First-principles data

MgZr3Pt2PdIn2 [Amm2]
functional: HSE06 hybrid DFT
remark: doubtful: it includes the strain energy of another functional's geometry
formation energy: -0.89 eV/atom

Ti7VSi8 [No. 47]
functional: r2SCAN+SOC
formation energy: -0.51 eV/atom

Al3GaBP5 [No. 8]
functional: GGA-PBEsol
formation energy: -0.40 eV/atom

YBi2ScO6 [No. 1]
functional: LAK
formation energy: -2.62 eV/atom

YScS3 [No. 63]
functional: PET-OMat-S (machine-learned potential)
formation energy: -2.01 eV/atom

PtZn3 [Pmmn]
functional: r2SCAN+SOC
remark: doubtful: it includes the strain energy of another functional's geometry
formation energy: -0.40 eV/atom

PtTeCl2 [No. 2]
functional: r2SCAN+rVV10
formation energy: -0.63 eV/atom

Y2CuGa [No. 225]
functional: optB88-vdW
remark: doubtful: it includes the strain energy of another functional's geometry
formation energy: -0.50 eV/atom

Hf2ZrC2N [Cm]
functional: MS-B86bl
remark: doubtful: it includes the strain energy of another functional's geometry
formation energy: -1.26 eV/atom

CsLaTeS [No. 1]
functional: PET-OMAD-S (machine-learned potential)
formation energy: -1.58 eV/atom

ZrIrCuAl [F-43m]
functional: HSE06 hybrid DFT
remark: doubtful: it includes the strain energy of another functional's geometry
formation energy: -0.76 eV/atom

ScCl2Br [No. 12]
functional: PET-MAD-S 1.6+D3(BJ) (machine-learned potential)
formation energy: -2.40 eV/atom

RaPtBr5Cl [No. 8]
functional: r2SCAN meta-GGA
formation energy: -1.31 eV/atom

B2 VRu [Pm-3m]
functional: HSE06 hybrid DFT
remark: doubtful: it includes the strain energy of another functional's geometry
formation energy: -0.33 eV/atom

Ba8As4SeS [F-43m]
functional: WC
remark: doubtful: it includes the strain energy of another functional's geometry
formation energy: -1.27 eV/atom

LaCr2P2 [No. 139]
functional: r2SCAN meta-GGA
remark: doubtful
formation energy: -0.86 eV/atom

CaSn2O3 [No. 62], ultrathin sheet, 1-layer
functional: rVV10
formation energy: -1.94 eV/atom

Cr5Ir [P4/mmm]
functional: optB88-vdW
remark: doubtful: it includes the strain energy of another functional's geometry
formation energy: 0.02 eV/atom

ordered MgAs0.5P3.5 [No. 1]
functional: HSE06 hybrid DFT
formation energy: -0.36 eV/atom

Co3IrSb4P4 [No. 1]
functional: HSE06 hybrid DFT
formation energy: -0.39 eV/atom

Pt7Ag5 [No. 10]
functional: PET-OMAD-S (machine-learned potential)
formation energy: 0.04 eV/atom

Sn2TeSeO10 [No. 5]
functional: PBEsol+D3(BJ)
remark: doubtful: it includes the strain energy of another functional's geometry
formation energy: -1.06 eV/atom

Pd4AuIn [No. 12]
functional: r2SCAN meta-GGA
formation energy: -0.36 eV/atom

Sr2Pd2Zn3 [No. 12]
functional: MACE-MPA-0 (machine-learned potential)
formation energy: -0.51 eV/atom